Simulation summary

- Fe₂CoPt(010) (space group Immm), film 8.5 angstroms in thickness: PBE surface energy γ 1.92 J m⁻²
- Co(111) (space group Fm-3m), film 14.2 angstroms in thickness: MEAM (force field) surface energy γ 2.09 J m⁻² [lab value: Co (Fm-3m): mean surface energy = 2.282 J/m² (high temperature, near melting point)]
- anti-CdI2-type Ti₂O(10-10) (space group P-3m1), film 12.8 angstroms in thickness: MACE-MPA-0 (machine-learned potential) surface energy γ 2.07 J m⁻²
- thortveitite-type In₂Si₂O₇(110), film 10.5 angstroms in thickness: SevenNet-l3i5+D3(BJ) (machine-learned potential) surface energy γ 1.03 J m⁻²
- ordered SnS₀.₅Se₀.₅(100) (space group Pmn2₁), film 6.2 angstroms in thickness: r²SCAN (remark: doubtful: it includes the strain energy of another functional's geometry) surface energy γ 0.41 J m⁻²
- HfVO₄(010) (space group Cmmm), film 6.6 angstroms in thickness: PBEsol surface energy γ 0.56 J m⁻²
- Nb(110) (space group Im-3m), film 6.9 angstroms in thickness: LDA surface energy γ 2.45 J m⁻² [lab value: Nb (Im-3m): mean surface energy = 2.1 J/m² (high temperature, near melting point)]
- Na₂O(111) (space group Fm-3m), film 19.2 angstroms in thickness: WC (remark: doubtful: it includes the strain energy of another functional's geometry) surface energy γ 0.36 J m⁻²
- HfMoN₂O₂(110) (space group C2/m), film 11.2 angstroms in thickness: r²SCAN (remark: doubtful: the cells may differ in a second way, such as a distortion that only some of them made, so their differences needn't come from the stated change) surface energy γ 0.60 J m⁻²
- CdZn4S4Te (space group R3m), (010) surface, 8.0 Å film: PBEsol (remark: doubtful: it includes the strain energy of another functional's geometry) surface energy γ 0.37 J m⁻²
- InGaZnO₄(11-20) (space group R3m), film 5.0 angstroms in thickness: PBE surface energy γ 1.05 J m⁻²
- rock salt PbSe(001) (space group Fm-3m), film 12.2 angstroms in thickness: PBEsol surface energy γ 0.23 J m⁻²